Simulation summary

LAK run on MoHfN2 in P-3m1, no. 164 (remark: doubtful) finished: average DOS within approximately ±0.2 eV of the Fermi level = 0.440 states/eV per atom
SevenNet-0 (machine-learned potential) run on Eu3FeO in Pm-3m finished: compression modulus = 43 GPa
PET-MAD-S 1.6 (machine-learned potential) run on Al2AsSb in R3m, +2% uniaxial strain along [11-20] finished: cell volume per atom = 26.4 Å3/atom
WC run on rutile GeO2 in P42/mnm, +1.6% uniaxial strain along [100] finished: lowest ω_opt(Γ) (< 0 if imaginary) = 121.5 cm^-1
MACE-MPA-0 (machine-learned potential) run on TiCaO2S in P4/mmm, no. 123 finished: cell volume per atom = 14.8 Å3/atom
EAM (force field) run on CuCoZr2 in Pm, no. 6 (remark: doubtful: it relaxed to a cell whose proportions differ from the given one's by over 8%) finished: compression modulus = 123 GPa
DFT-PBEsol run on Ti2PbBaO6 in Pmm2, no. 25 finished: unit-cell parameter a = 3.935 angstrom, b = 7.856 angstrom, lattice parameter c = 4.090 angstrom, mass per unit volume = 7.043 g/cc, mean NN distance = 2.043 angstrom
DFT-PBEsol run on VHfO4 in Pc, no. 7, (010) in-plane biaxial strain of +1.5% finished: average DOS within approximately ±0.4 eV of the Fermi level = 0.345 states/eV per atom, spin polarization near the Fermi level = 96.69 %, maximum site-projected spin moment = 0.761 μ_B, energy difference ΔE with respect to the unstrained lattice = 4.440 meV atom⁻¹, average in-plane stress (tensile positive) = 4.514 GPa